With DFT-r2SCAN, we obtain for V_O+2H near the interface of a-SiO2 on a-InGaZnO4 (model 2) (1.8 Å into the a-SiO2 from interface 2) (remark: one site in one model; the passivant doesn't stay bonded at the defect; its depth differs with its charge; the same calculation in HSE06 missed its lab check) a +4/+2 CTL referenced to the VBM of amorphous InGaZnO4 of 1.41 eV.
Calculations on Ga-site Al near the a-Al2O3/a-InGaZnO4 interface (2.2 Å into the a-InGaZnO4 from interface 1) with TASK (remark: one site in one model; includes a wider rearrangement of the stack; the same calculation in HSE06 missed its lab check) yield a +2/0 CTL referenced to the VBM of amorphous InGaZnO4 of 0.34 eV.